Computed values

Calculations on a surface Hf atom (bonded to 6 O, and to S of the adsorbate; 1.3 Å below the adsorbate-free surface's top heavy atom) beside reacted EtSH (split into C2H5S (on Hf) and H (on O)) on clean monoclinic HfO₂(1̄11) slab (surface coverage 0.76 nm⁻²) with r2SCAN+rVV10 (remark: other products may be lower) yield a shortest Hf–O bond of 2.06 angstrom, a max. Hf-O bond distance of 2.26 angstrom and a substrate–adsorbate bond distance d(Hf–S) of 2.56 angstrom.